DFT results

Compound & Case & Theory & Remark & Result \\
\hline
bare (0001)-oriented β-Si3N4 surface & surface N atom (bonded to 2 Si, and to Si of the adsorbate; 0.2 Å below the adsorbate-free surface's top heavy atom; N-Si 1.73 to 1.74 Å, N-adsorbate Si 1.76 Å) beside reacted Si2H6 (split into SiH2 (on N and Si), H (on Si) and SiH3 (on N and Si)), θ = 0.67 nm⁻² & PBEsol ΔSCF on r²SCAN+rVV10 geometries & its lab check passed, but had no case like this; the surface is metastable, as it has a lower form; other products may be lower & N 1s binding energy (referenced to the vacuum level of the adsorbate-free surface, calibrated to one measured line) 403.15 eV; XPS chemical shift of N 1s from the substrate component 0.33 eV \\
AlN(10-10) slab with each top Al terminated by a single NH2 and each top N by a single H & surface N atom (bonded to 2 H and Al, and to Mo of the adsorbate; donating an H bond to N; level with the adsorbate-free surface's top heavy atom) beside intact adsorbed MoO2Cl2, θ = 1.08 nm⁻² & HSE06 ΔSCF on r²SCAN+rVV10 geometries & its lab check passed, but had no case like this & N 1s binding energy (referenced to the vacuum level of the adsorbate-free surface, calibrated to one measured line) 402.73 eV; XPS chemical shift of N 1s from the substrate component 1.79 eV \\
pristine Mo(110) & N atom (bonded to H, C and Si, and to Mo of the surface; one of 2 alike) of intact adsorbed SiH2(NHtBu)2, θ = 0.65 nm⁻² & r²SCAN ΔSCF on r²SCAN+rVV10 geometries & its lab check passed, but had no case like this; at best metastable, as a reacted form is lower & N 1s binding energy (referenced to the Fermi level, calibrated to one measured line) 398.78 eV \\
clean (001)-oriented C54 TiSi2 surface & N atom (bonded to 2 C and Ta; N-C 1.45 Å, N-Ta 1.98 Å) of intact adsorbed Ta(NMe2)5, θ = 0.64 nm⁻² & r²SCAN ΔSCF on r²SCAN+rVV10 geometries & its lab check passed, but had no case like this; the thin slab distorts; the surface is metastable, as it has a lower form; at best metastable, as a reacted form is lower; the hole is probably overscreened in this small cell; a charge-transfer final state, so the main line may lie higher & N 1s binding energy (referenced to the Fermi level, calibrated to one measured line) 399.44 eV \\
TiN(001)–amorphous Ta2O5–TiN(001) junction with O added at an areal density of 5.2 nm⁻² & N atom (bonded to 1 C at 1.39 Å, 2 Ti at 1.99 to 2.27 Å and 1 Ta at 2.21 Å; bonded to the added C; 1.4 Å outside the electrode's outer plane) at C on O's site (in the electrode's outer plane) in a stack & PBEsol ΔSCF on r²SCAN geometries & atoms' shifts narrowly missed their lab check; one small model of the interface; includes a wider rearrangement of the stack; atoms move off their sites & N 1s BE (vs. EF, calibrated to one measured line) 397.43 eV; N 1s CLS vs. the average BE in the defect-free electrode interior -0.05 eV; N 1s core-level shift in the initial-state approximation, relative to the average for atoms inside the electrode in the absence of the defect -0.10 eV; screening contribution to the N 1s binding-energy shift, referenced to the average inside the electrode of the defect-free stack 0.05 eV \\
α-cristobalite SiO2(101) with 4.9 single silanols per nm² & N atom (in a molecule with no bond to the surface; bonded to 2 H and N; accepting an H bond from O) of intact adsorbed tBuNHNH2, coverage 0.61 per nm² & HSE06 ΔSCF on r²SCAN+rVV10 geometries & its lab check passed, but had no case like this & N 1s binding energy (referenced to the vacuum level of the adsorbate-free surface, calibrated to one measured line) 406.21 eV \\
Si0.5Ge0.5(100)-(2×1), with one H on each dimer atom & N atom (in C4H12NSi; bonded to 2 C and Si) of the adsorbed product of the step Si-H* + SiH2(NEt2)2 → Si-SiH2(NEt2)* + HNEt2, coverage 0.82 per nm² & PBEsol ΔSCF on r²SCAN+rVV10 geometries & its lab check passed, but had no case like this; one random arrangement of the alloy; the product may have lower forms & N 1s binding energy (referenced to the vacuum level of the adsorbate-free surface, calibrated to one measured line) 402.90 eV \\
bare TiN(100) & surface N atom (bonded to 5 Ti, and to Ni of the adsorbate; 0.1 Å below the adsorbate-free surface's top heavy atom) beside reacted NiCp2 (split into C5H5Ni (on N) and C5H5 (on Ti)), coverage 0.86 per nm² & r²SCAN ΔSCF on r²SCAN+rVV10 geometries & its lab check passed, but had no case like this; other products may be lower & N 1s binding energy (referenced to the Fermi level, calibrated to one measured line) 397.44 eV; XPS chemical shift of N 1s from the substrate component 0.23 eV; N 1s XPS shift due to initial-state effects, measured from the substrate's own peak 0.23 eV; N 1s XPS shift due to final-state effects, measured from the substrate's own peak 0.00 eV \\
Ru(0001)-(2×2) with 0.25 ML of O in hcp sites & N atom (bonded to O and Co) of intact adsorbed Co(CO)3(NO), θ = 0.99 nm⁻² & RPBE ΔSCF on r²SCAN+rVV10 geometries & its lab check passed, but had no case like this & N 1s binding energy (referenced to the Fermi level, calibrated to one measured line) 400.23 eV \\
bare GaN(10-10) & surface N atom (bonded to 3 Ga, and to B of the adsorbate; level with the adsorbate-free surface's top heavy atom) beside intact adsorbed BF3, coverage 1.01 per nm² & PBEsol ΔSCF on r²SCAN+rVV10 geometries & its lab check passed, but had no case like this; partly dissociated, with a bond stretched by over 18% & N 1s binding energy (referenced to the vacuum level of the adsorbate-free surface, calibrated to one measured line) 402.58 eV; XPS chemical shift of N 1s from the substrate component 0.50 eV \\
adsorbate-free Ge(100) with buckled Ge-Ge dimers in a p(2×2) arrangement & N atom (in C2H6N; bonded to 2 C, and to Ge of the surface) of reacted Ta(NMe2)5 (split into C8H24N4Ta (on Ge) and C2H6N (on Ge)), θ = 0.78 nm⁻² & HSE06 ΔSCF on r²SCAN+rVV10 geometries & its lab check passed, but had no case like this; other products may be lower & N 1s binding energy (referenced to the vacuum level of the adsorbate-free surface, calibrated to one measured line) 402.48 eV \\
adsorbate-free In2O3(111) in the bixbyite structure & N atom (bonded to 2 C and Si, and to In of the surface; one of 2 alike) of intact adsorbed SiMe2(NMe2)2, θ = 0.56 nm⁻² & PBEsol ΔSCF on r²SCAN+rVV10 geometries & its lab check passed, but had no case like this & N 1s binding energy (referenced to the vacuum level of the adsorbate-free surface, calibrated to one measured line) 404.95 eV \\
TiN(001)–amorphous SiO2–TiN(001) junction with O added at an areal density of 1.7 nm⁻² & N atom (bonded to 5 Ti at 2.04 to 2.22 Å; 3.7 Å from the defect's centre; in the electrode's outer plane) at La on Si's site (2.9 Å into the amorphous SiO2 from the electrode's outer plane) in a stack & PBEsol ΔSCF on r²SCAN geometries & atoms' shifts narrowly missed their lab check; one small model of the interface; atoms move off their sites & N 1s BE (vs. EF, calibrated to one measured line) 396.88 eV; N 1s CLS vs. the average BE in the defect-free electrode interior -0.56 eV; N 1s core-level shift in the initial-state approximation, relative to the average for atoms inside the electrode in the absence of the defect -0.46 eV; screening contribution to the N 1s binding-energy shift, referenced to the average inside the electrode of the defect-free stack -0.10 eV \\
pristine Cu(111) & N atom (bonded to 2 C and Sn; one of 2 alike) of intact adsorbed Sn(NMe2)4, θ = 0.67 nm⁻² & r²SCAN ΔSCF on r²SCAN+rVV10 geometries & its lab check passed, but had no case like this; partly dissociated, with a bond stretched by over 18%; at best metastable, as a reacted form is lower & N 1s binding energy (referenced to the Fermi level, calibrated to one measured line) 397.20 eV \\
a-InGaZnO4 with OH coverage of 6.9 nm⁻² & N atom (in C4H13N2OZr; bonded to 2 C and Zr) of the adsorbed product of the step O-Zr(NMe2)3* + H2O → O-Zr(NMe2)2(OH)* + HNMe2 (earlier: Zr(NMe2)4 binds at O-H and loses NMe2 as HNMe2), θ = 0.86 nm⁻² & PBEsol ΔSCF on r²SCAN+rVV10 geometries & its lab check passed, but had no case like this; one small patch, and a learned potential made the glass; the surface is metastable, as it has a lower form; the product may have lower forms & N 1s binding energy (referenced to the vacuum level of the adsorbate-free surface, calibrated to one measured line) 402.70 eV \\
hydroxylated (0001) surface of hexagonal La2O3 with 10.0 OH groups per nm² & N atom (in C8H20N2OTa; bonded to 2 C and Ta) of the adsorbed product of the step O-Ta(NtBu)(NEt2)2* + H2O → O-Ta(NtBu)(NEt2)(OH)* + HNEt2 (earlier: Ta(NtBu)(NEt2)3 binds at O-H and loses NEt2 as HNEt2), θ = 0.83 nm⁻² & r²SCAN ΔSCF on r²SCAN+rVV10 geometries & its lab check passed, but had no case like this; one of several forms of this termination; the surface is metastable, as it has a lower form; the product may have lower forms; a little less sure, as it converged slowly & N 1s binding energy (referenced to the vacuum level of the adsorbate-free surface, calibrated to one measured line) 401.37 eV \\
bare anatase-phase TiO2 (101) substrate & N atom (bonded to 2 H and N, and to Ti of the surface) of intact adsorbed N2H4, θ = 0.86 nm⁻² & PBEsol ΔSCF on r²SCAN+rVV10 geometries & - & N 1s binding energy (referenced to the vacuum level of the adsorbate-free surface, calibrated to one measured line) 406.16 eV \\
Si(100)-(2×1), with one OH and one H on each dimer, and every OH on the same side of the row & N atom (in a molecule with no bond to the surface; bonded to 3 C; accepting an H bond from O) of intact adsorbed NMe3, coverage 0.85 per nm² & r²SCAN ΔSCF on r²SCAN+rVV10 geometries & the surface is metastable, as it has a lower form & N 1s binding energy (referenced to the vacuum level of the adsorbate-free surface, calibrated to one measured line) 404.53 eV \\
bare (010) surface of NiSi (space group Pnma, b < a and b < c) & N atom (bonded to 2 C and Ta, and to Ni of the surface) of intact adsorbed Ta(NtBu)(NEt2)3, θ = 0.44 nm⁻² & PBEsol ΔSCF on r²SCAN+rVV10 geometries & its lab check passed, but had no case like this; the thin slab distorts; the surface is metastable, as it has a lower form & N 1s binding energy (referenced to the Fermi level, calibrated to one measured line) 398.67 eV \\
clean (111) surface of Cu2O & N atom (bonded to 2 C and Si, and to Cu of the surface) of intact adsorbed SiMe2(NMe2)2, θ = 0.81 nm⁻² & HSE06 ΔSCF on r²SCAN+rVV10 geometries & its lab check passed, but had no case like this; another termination may be more stable; the surface is metastable, as it has a lower form & N 1s binding energy (referenced to the vacuum level of the adsorbate-free surface, calibrated to one measured line) 404.98 eV \\
amorphous InGaZn4O7 with an amorphous Al2O3 overlayer & added N atom (bonded to 4 Zn at 1.88 to 1.93 Å; 2.1 Å into the amorphous InGaZn4O7 from the interface) at an O vacancy with added N (charge -1; 2.1 Å into the amorphous InGaZn4O7 from the interface) in a stack & HSE06 ΔSCF & atoms' shifts narrowly missed their lab check; one small model of the interface & N 1s core-level binding energy referenced to the a-InGaZn4O7 VBM (calibrated against one experimental line) 392.94 eV \\
pristine Pd(111) & N atom (in NH2; bonded to 2 H, and to 2 Pd of the surface) of the adsorbed product of the step NH3 → NH2* + H* (NH3 dissociates at a bond to H), θ = 0.95 nm⁻² & PBEsol ΔSCF on r²SCAN+rVV10 geometries & the product may have lower forms & N 1s binding energy (referenced to the Fermi level, calibrated to one measured line) 397.88 eV \\
pristine Ir(111) & N atom (bonded to 2 C and Hf, and to Ir of the surface; one of 2 alike) of intact adsorbed HfCp(NMe2)3, θ = 0.98 nm⁻² & RPBE ΔSCF on r²SCAN+rVV10 geometries & its lab check passed, but had no case like this; partly dissociated, with a bond stretched by over 18% & N 1s binding energy (referenced to the Fermi level, calibrated to one measured line) 398.26 eV \\
hydroxylated m-HfO2(001) slab with 7.6 bridge-bonded OH per nm² of surface & N atom (in C7H11HfN; bonded to 2 C and Hf, and to Hf of the surface) of the adsorbed product of the step O-H* + O-Hf(C5H5)(NMe2)2* → (O)2Hf(C5H5)(NMe2)* + HNMe2 (earlier: HfCp(NMe2)3 binds at O-H and loses NMe2 as HNMe2), θ = 0.95 nm⁻² & PBEsol ΔSCF on r²SCAN+rVV10 geometries & its lab check passed, but had no case like this; the product may have lower forms & N 1s binding energy (referenced to the vacuum level of the adsorbate-free surface, calibrated to one measured line) 403.11 eV \\
hydroxylated m-ZrO2(-111) slab with 4.5 bridge-bonded OH per nm² of surface & N atom (in C4H13N2Si; bonded to 2 C and Si, and to Zr of the surface) of the adsorbed product of the step O-H* + SiH(NMe2)3 → O-SiH(NMe2)2* + HNMe2, θ = 0.75 nm⁻² & PBEsol ΔSCF on r²SCAN+rVV10 geometries & its lab check passed, but had no case like this; the product may have lower forms & N 1s binding energy (referenced to the vacuum level of the adsorbate-free surface, calibrated to one measured line) 403.89 eV \\
SiO2 on InGaZnO4 (both amorphous, model 2) & added N atom (bonded to 1 Si at 1.68 Å, 1 Zn at 1.91 Å and 1 In at 2.03 Å; 0.6 Å into the amorphous InGaZnO4 from the interface) at an O vacancy with 2 N in place of 2 O beside it (charge 0; 1.3 Å into the amorphous InGaZnO4 from the interface) in a stack & r²SCAN ΔSCF on HSE06 geometries & atoms' shifts narrowly missed their lab check; one small model of the interface; includes a wider rearrangement of the stack; atoms move off their sites & N 1s core-level binding energy referenced to the a-InGaZnO4 VBM (calibrated against one experimental line) 394.60 eV \\
a-Al2O3 with OH coverage of 7.2 nm⁻² & N atom (bonded to 2 C and Zr; one of 3 alike) of intact adsorbed Zr(NMe2)4, θ = 0.45 nm⁻² & HSE06 ΔSCF on r²SCAN+rVV10 geometries & its lab check passed, but had no case like this; one small patch, and a learned potential made the glass; the surface is metastable, as it has a lower form; at best metastable, as a reacted form is lower & N 1s binding energy (referenced to the vacuum level of the adsorbate-free surface, calibrated to one measured line) 402.94 eV \\
zinc-blende ZnS(110) with 1 H2S per top Zn (⅓ dissociated into SH and H) & N atom (in C2H8N, which has no bond to the surface; bonded to 2 H and 2 C; donating 2 H bonds to S) of reacted HNMe2 (turned into C2H8N (with H from the slab, with no bond to the surface)), θ = 0.82 nm⁻² & r²SCAN ΔSCF on r²SCAN+rVV10 geometries & its lab check passed, but had no case like this; the surface is metastable, as it has a lower form; other products may be lower & N 1s binding energy (referenced to the vacuum level of the adsorbate-free surface, calibrated to one measured line) 406.74 eV \\
structurally distorted (100)-oriented cubic TaN with a bare surface & N atom (bonded to 2 C and Hf, and to Ta of the surface; N-C 1.47 Å, N-Hf 2.12 Å, N-surface Ta 2.35 Å) of intact adsorbed Hf(NMe2)4, θ = 0.65 nm⁻² & r²SCAN ΔSCF on r²SCAN+rVV10 geometries & its lab check passed, but had no case like this; the thin slab distorts; the surface is metastable, as it has a lower form; the slab is probably too thin, so it may be 0.4 eV off; the hole is probably overscreened in this small cell & N 1s binding energy (referenced to the Fermi level, calibrated to one measured line) 399.94 eV; XPS chemical shift of N 1s from the substrate component 1.52 eV; N 1s XPS shift due to final-state effects, measured from the substrate's own peak 1.24 eV \\
TaN(001)–amorphous Al2O3–TaN(001) junction with O added at an areal density of 4.8 nm⁻² & N atom (bonded to 4 Ta at 2.03 to 2.38 Å and 1 La at 2.51 Å; bonded to the added La; in the electrode's outer plane) at La on Ta's site (0.8 Å outside the electrode's outer plane) in a stack & LAK ΔSCF on r²SCAN geometries & atoms' shifts narrowly missed their lab check; one small model of the interface; the stack has a lower, rebuilt form; includes a wider rearrangement of the stack; atoms move off their sites & N 1s BE (vs. EF, calibrated to one measured line) 396.89 eV; N 1s CLS vs. the average BE in the defect-free electrode interior -1.21 eV \\
pristine Ti(0001) & N atom (in H3N2; bonded to H and N, and to 3 Ti of the surface) of the adsorbed product of the step N2H4 → NHNH2* + H* (N2H4 dissociates at a bond to H), θ = 0.84 nm⁻² & RPBE ΔSCF on r²SCAN+rVV10 geometries & its lab check passed, but had no case like this; the product may have lower forms & N 1s binding energy (referenced to the Fermi level, calibrated to one measured line) 399.16 eV \\
monoclinic HfO2(010) between TiN(001) electrodes & N atom (bonded to 4 Ti at 1.97 to 2.23 Å and 1 La at 2.36 Å; bonded to the added La; in the electrode's outer plane) at La on Ti's site (1.0 Å outside the electrode's outer plane) in a stack & PBEsol ΔSCF on r²SCAN geometries & atoms' shifts narrowly missed their lab check; one small model of the interface; the stack has a lower, rebuilt form; includes a wider rearrangement of the stack & N 1s BE (vs. EF, calibrated to one measured line) 396.50 eV; N 1s CLS vs. the average BE in the defect-free electrode interior -0.76 eV; N 1s core-level shift in the initial-state approximation, relative to the average for atoms inside the electrode in the absence of the defect -0.76 eV; screening contribution to the N 1s binding-energy shift, referenced to the average inside the electrode of the defect-free stack 0.00 eV \\